* polar orthorhombic (Pca21) Hf0.5Zr0.5O2 with Sr on 3.12% of the cation sites and compensating vacancies on 1.56% of the O sites, (111) film at -2% biaxial strain, one quasi-random Zr16Hf15SrO63 cell: r2SCAN+rVV10 Bader charge of Sr (average) 1.59 e, Bader charge of Hf (average) 2.72 e, Bader charge of Zr (average) 2.68 e, Bader charge of O (average) -1.35 e